First-principles data

1. tetragonal MnGa(AsO4)2 (space group I-4): HSE06 hybrid DFT modulus of elasticity (HSE06) 44 GPa, rigidity modulus 18.5 GPa, K_HSE06 23 GPa, Poisson ratio ν of the polycrystalline aggregate 0.185
2. trigonal In5Al7O18 (space group P-31m): HSE06 hybrid DFT modulus of elasticity (HSE06) 272 GPa, modulus of rigidity from HSE06 105 GPa, bulk modulus of elasticity 213 GPa
3. triclinic Ni6CoMn8O23F (space group P1): HSE06 hybrid DFT modulus of elasticity (HSE06) 297 GPa, modulus of rigidity from HSE06 117 GPa, K_HSE06 215 GPa, maximum Young's modulus E_max 320 GPa
4. NiSi(BO3)2 (space group R-3): HSE06 hybrid DFT modulus of elasticity (HSE06) 308 GPa, rigidity modulus 123.7 GPa, K_HSE06 203 GPa
5. monoclinic V(PO4)F (space group C2/c): HSE06 hybrid DFT modulus of elasticity (HSE06) 139 GPa, modulus of rigidity from HSE06 57 GPa, K_HSE06 82 GPa, specific stiffness (E/ρ) 41.7 GPa cm³/g
6. Ba2TiSi2O8 (space group P4bm): HSE06 hybrid DFT modulus of elasticity (HSE06) 98 GPa, rigidity modulus 37.2 GPa, K_HSE06 88 GPa, Poisson ratio ν of the polycrystalline aggregate 0.316; vs measured: shear modulus = 43.3 GPa (fresnoite, 298 K, isotropic average), bulk modulus = 56.9 GPa (fresnoite, single crystal, 298 K, adiabatic)
7. tetragonal Ba2ScSi2O7Br (space group P4bm): HSE06 hybrid DFT modulus of elasticity (HSE06) 116 GPa, rigidity modulus 45.1 GPa, K_HSE06 91 GPa, Poisson ratio ν of the polycrystalline aggregate 0.287
8. orthorhombic PbMgO(CO3) (space group Pnma): HSE06 hybrid DFT modulus of elasticity (HSE06) 81 GPa, rigidity modulus 32 GPa, bulk modulus of elasticity 54 GPa, minimum shear modulus 12.6 GPa, relative contribution of the least compressible direction to the bulk compressibility 17.6 %
9. SrLa2Al2TiO9 (space group I4/mmm): HSE06 hybrid DFT modulus of elasticity (HSE06) 322 GPa, modulus of rigidity from HSE06 131 GPa, bulk modulus of elasticity 202 GPa
10. Ag2NiF4 (space group Pbam): HSE06 hybrid DFT modulus of elasticity (HSE06) 39 GPa, modulus of rigidity from HSE06 14 GPa, K_HSE06 67 GPa, acoustic impedance Z 22.6 MRayl
11. cubic KBaTaReO6 (space group F-43m): HSE06 hybrid DFT modulus of elasticity (HSE06) 301 GPa, modulus of rigidity from HSE06 120 GPa, bulk modulus of elasticity 201 GPa
12. monoclinic Al3V2O8 (space group P21): HSE06 hybrid DFT modulus of elasticity (HSE06) 327 GPa, modulus of rigidity from HSE06 130 GPa, bulk modulus of elasticity 228 GPa
13. Ge2SiO6 (space group Pnnm): HSE06 hybrid DFT modulus of elasticity (HSE06) 425 GPa, rigidity modulus 171.6 GPa, K_HSE06 272 GPa
14. tetragonal AlTaO4 (space group I41md): HSE06 hybrid DFT modulus of elasticity (HSE06) 332 GPa, modulus of rigidity from HSE06 131 GPa, bulk modulus of elasticity 239 GPa
15. orthorhombic LiNi3O4 (space group Cmmm): HSE06 hybrid DFT modulus of elasticity (HSE06) 250 GPa, modulus of rigidity from HSE06 99 GPa, bulk modulus of elasticity 181 GPa
16. Al4GeO8 (space group P-4m2): HSE06 hybrid DFT modulus of elasticity (HSE06) 322 GPa, modulus of rigidity from HSE06 130 GPa, bulk modulus of elasticity 206 GPa
17. orthorhombic BiTaO4 (space group Pnna): HSE06 hybrid DFT modulus of elasticity (HSE06) 128 GPa, modulus of rigidity from HSE06 50 GPa, K_HSE06 102 GPa, acoustic impedance Z 39.0 MRayl
18. Ruddlesden-Popper SrLa2Al2O7 (space group I4/mmm): HSE06 hybrid DFT modulus of elasticity (HSE06) 250 GPa, modulus of rigidity from HSE06 99 GPa, bulk modulus of elasticity 177 GPa; vs measured: shear modulus = 100 GPa, bulk modulus = 137 GPa
19. monoclinic BeNiAlO4 (space group P21/c): HSE06 hybrid DFT modulus of elasticity (HSE06) 337 GPa, rigidity modulus 136.2 GPa, K_HSE06 216 GPa